## unsupported 8-cation-layer (110) slab cleaved from ferroelectric o-HfO2 (Pca21), polar axis c, with 3 NH3 taken up on each face per 36 Å² cell
one-shot HSE06 on r2SCAN+rVV10 orbitals and geometries results
remark: this method missed its lab check; some molecules are loosely bound and turn easily; sensitive to the arrangement of H; the k-mesh can miss a band edge
ionisation energy (from the bulk band edge, mean of both faces): 6.19 eV

## free-standing ZrO2 slab (parent phase: monoclinic P21/c, orientation: (101), cation layers: 8), bare
one-shot HSE06 on r2SCAN+rVV10 orbitals and geometries results
remark: not checked against measurements; the k-mesh can miss a band edge
ionisation energy (mean of both faces): 7.05 eV
electron affinity (mean of both faces): 1.47 eV
calculated band gap (counting any surface states): 5.59 eV

## unsupported 5-cation-layer (111) slab cleaved from ferroelectric o-Hf0.5Zr0.5O2 (Pca21), polar axis c, Hf and Zr in alternate planes, with 2 × (O replaced by 2 F) on each face per 45 Å² cell
r2SCAN+rVV10 results
remark: not checked against measurements; the k-mesh can miss a band edge
ionisation energy (polarization's positive face): 5.95 eV
ionisation energy (polarization's negative face): 9.11 eV
electron affinity (polarization's positive face): 2.94 eV
electron affinity (polarization's negative face): 6.10 eV
calculated band gap (counting any surface states): 3.01 eV

## unsupported 6-cation-layer (100) slab cleaved from ferroelectric o-Hf0.5Zr0.5O2 (Pca21), polar axis c, Hf and Zr in alternate planes, 1×2 cell, bare, doped with 1 Si for Hf per 51 Å² cell, dopants in the middle layers
r2SCAN+rVV10 results
remark: not checked against measurements; includes the doped film's leaving its phase; the k-mesh can miss a band edge
ionisation energy (face with the higher vacuum level before doping): 7.56 eV
ionisation energy (face with the lower vacuum level before doping): 7.41 eV
electron affinity (face with the higher vacuum level before doping): 3.54 eV
electron affinity (face with the lower vacuum level before doping): 3.38 eV
calculated band gap (counting any surface states): 4.02 eV